crystal; symmetry; theory; result
La3ZnAl3Si2; P-62m; PBEsol; "elastic constant C33 131.3 GPa; elastic constant C44 70.26 GPa; Poisson's ratio (Hill average) 0.280; longitudinal speed of sound in a polycrystal 4.944 km/s; transverse speed of sound in a polycrystal 2.735 km/s; elastic Debye temperature 325.1 K"
ZrPt6Ag; P4/mmm; PBEsol; "elastic constant C33 325.9 GPa; elastic constant C44 106.3 GPa; Poisson's ratio (Hill average) 0.339"